Simulation summary

Within r2SCAN+U, scaled to measurement, NaNbO$_7$Se$_2$ in Cmc2$_1$ is found to have a Mn⁴⁺ ²E emission energy (r2SCAN+U) of 1.78 eV. Within r2SCAN+U, scaled to measurement, monoclinic TaLaO$_4$ in P2$_1$/c is found to have a Mn⁴⁺ ²E emission energy (r2SCAN+U) of 1.79 eV.